With r²SCAN, we obtain for Ba3Hf2O7 (I4/mmm) a highest phonon frequency of 798 cm-1, a highest longitudinal phonon frequency at gamma of 685 cm-1, a mean phonon frequency of 265 cm-1, a Debye temperature of the mean phonon frequency of 508 K, a widest phonon gap of 20 cm-1 and a zero point energy of 49.2 meV/atom.

Calculations on BaGaAlO4 (C2) with r²SCAN yield a highest phonon frequency of 902 cm-1, a highest longitudinal phonon frequency at gamma of 893 cm-1, a mean phonon frequency of 371 cm-1, a Debye temperature of the mean phonon frequency of 713 K, a widest phonon gap of 41 cm-1 and a zero point energy of 69.1 meV/atom.

With r2SCAN+rVV10, we obtain for BaCa2As2 (P-3m1) a highest phonon frequency of 242 cm-1, a highest longitudinal phonon frequency at gamma of 242 cm-1, a mean phonon frequency of 136 cm-1, a Debye temperature of the mean phonon frequency of 262 K, a widest phonon gap of 0 cm-1 and a zero point energy of 25.4 meV/atom.

Calculations on HfS2 (R-3m) with r2SCAN+rVV10 yield a highest phonon frequency of 340 cm-1, a mean phonon frequency of 213 cm-1, a Debye temperature of the mean phonon frequency of 409 K, a widest phonon gap of 0 cm-1, a zero point energy of 39.6 meV/atom and an isochoric specific heat at 298 K of 0.278 J/(g K).